{"compound": "SnPbSc2O6", "space_group": "R3, no. 146", "system": "H_i^{0}, supercell of 30 atoms", "method": "DFT-PBEsol", "max. displacement of host atoms [angstrom]": 0.540}